Calculated properties

Q: What does r2SCAN give for YRh₅SnP₂ [P4/mmm, No. 123]?
A: The shear modulus G is 103 GPa, the E-modulus is 259 GPa, the Poisson's ratio ν is 0.26, the mass per unit volume is 9.40 g/cm3, the incompressibility K is 184 GPa and the universal anisotropy factor AU is 0.12.

Task: estimate the r2SCAN result for Ca₂CoAgN [P4/mmm, No. 123].
Answer: volume-specific absorption cross-section σ_abs/V of a small sphere in H₂O (400–700 nm) 22 μm²/μm³ and volume-specific absorption cross-section σ_abs/V of a small sphere in H₂O (700–1350 nm) 9.7 μm²/μm³

Task: estimate the HSE06 result for K2Pu3O8(TeO3)2 [P-1].
Answer: calculated direct band gap 2.71 eV

Q: What does r²SCAN+U give for Cs₅Np₂F₁₂ [P1̄, No. 2]?
A: The density of electronic states at εF is 0.46 per eV per atom.

Q: What does r2SCAN give for Er2RuIn [P4/mmm]?
A: The Er 5d PDOS at EF (states/eV/Er atom) is 0.31, the Ru 4d PDOS at EF (states/eV/Ru atom) is 0.30, the In 5s PDOS at EF (states/eV/In atom) is 0.020 and the In 5p PDOS at EF (states/eV/In atom) is 0.36.

Q: What does r2SCAN give for La₄Rh₂Ga [Cc, No. 9]?
A: The stiffness matrix element C44 is 16.7 GPa, the stiffness matrix element C55 is 20.7 GPa, the stiffness matrix element C66 is 16.8 GPa, the stiffness matrix element C15 is -2.4 GPa, the stiffness matrix element C25 is 2.0 GPa and the stiffness matrix element C35 is 2.5 GPa.

Task: estimate the r2SCAN result for ZrCo3Al2 [P4/mmm].
Answer: formation energy from the elements -0.38 eV per atom

Q: What does r2SCAN give for BaRhCu₂ [R3m, No. 160]?
A: The shear modulus G is 24.0 GPa, the E-modulus is 64.5 GPa, the Poisson's ratio ν is 0.34, the mass per unit volume is 7.00 g/cm3, the incompressibility K is 66.1 GPa and the universal anisotropy factor AU is 6.2.